{"compound": "lithium gallium silicide (LiGaSi)", "space_group": "F-43m, No. 216", "system": "(210)-oriented surface", "method": "DFT-r2SCAN", "surface energy γ [J/m^2]": 1.09}
{"compound": "manganese germanide (MnGe)", "space_group": "P63/mmc, No. 194", "system": "(10-12)-oriented surface", "method": "DFT-r2SCAN", "surface energy γ [J/m^2]": 1.26}
{"compound": "ScGa3N4", "space_group": "Cm", "system": "(010) surface", "method": "DFT-r2SCAN", "surface energy γ [J/m^2]": 1.60}
{"compound": "CaAlSiH", "space_group": "P3m1", "system": "(11-20) surface", "method": "DFT-r2SCAN", "surface energy γ [J/m^2]": 1.01}